Simulation summary

When the recoil ejection of Hf from the surface of reconstructed bare monoclinic HfO2(001) with O then replaced by S at 2.8 per nm² (kick along the outward normal to the Hf atom, which has 4 Hf-O and 2 Hf-S bonds to the surface and lies 1.16 Å below the highest atom, 1.06 nm² cell at 0 K, one trajectory after a recoil of 16.98 eV, the departing fragment being the kicked atoms with any ligands that hung on them, less any that have broken away) is calculated with r2SCAN molecular dynamics, the magnetic moment within the departing fragment's atomic spheres at 117.97 fs is 0.00 Bohr magnetons, the magnetic moment within the departing fragment's atomic spheres at 154.83 fs is 0.00 Bohr magnetons, the magnetic moment within the departing fragment's atomic spheres at 209.59 fs is 0.00 Bohr magnetons, the magnetic moment within the departing fragment's atomic spheres at 270.78 fs is 0.00 Bohr magnetons and the magnetic moment within the departing fragment's atomic spheres at 321.13 fs is 0.00 Bohr magnetons.